Calculated properties

With LDA, we obtain for ordered WS1.5Te0.5 [#12] an electron effective mass m* of 0.55 mₑ.
With HSE06, we obtain for the (10-10) surface plane of cesium nickel iodide (CsNiI3) [#194] (thickness t = 6.8 Å) (remark: not the ground state) a highest spin moment of any atom of 1.569 μ_B.
Calculations on Li substituting for Si in Fe3Si [Fm-3m] (1 in 8) with r2SCAN yield a mean density of states in a window of roughly ±0.4 eV centred on E_F of 0.741 states/eV per atom, an electron spin polarization in an energy window around E_F of -45.04 % and a highest spin moment of any atom of 2.658 μ_B.
With HISS+SOC, we obtain for the (010) surface plane of titanium molybdenum silicide (Ti3MoSi4) [#36] (thickness t = 9.9 Å) a mean density of states in a window of roughly ±0.2 eV centred on E_F of 0.456 states/eV per atom.
With PET-OMat-S (machine-learned potential), we obtain for Na substituting for Co in D019 MoCo3 [P63/mmc] (1 in 18) a substitution energy of 3.92 eV.
Calculations on a Re-for-Nb substitution in monoclinic indium niobate (1 out of 4) with HSE06 yield a calculated largest energy gap near the Fermi level of 2.099 eV, a calculated HOMO-LUMO gap of 1.861 eV, a total magnetization of the cell of 2 μ_B and a highest spin moment of any atom of 1.046 μ_B.
Calculations on an atomically thin sheet of MnGeS4 [#12] (1-layer) with HSE06 yield a VBM depth below vacuum of 6.62 eV.
Calculations on Ti3Nb3C2As2 [#8] with PET-MAD-S 1.6 (machine-learned potential) yield a VRH shear modulus G of 92.12 GPa, a Young's modulus E in the Hill approximation of 233.4 GPa, a max. Γ phonon freq. (computed cell) of 714.8 cm-1, an energy of mixing ΔE_mix (reference states: Nb3CAs and Ti3CAs, both in space group Cmcm) of -3.513 meV/atom, a ν (Hill average) of 0.267 and an aggregate compressional wave velocity V_P of 6.438 km/s.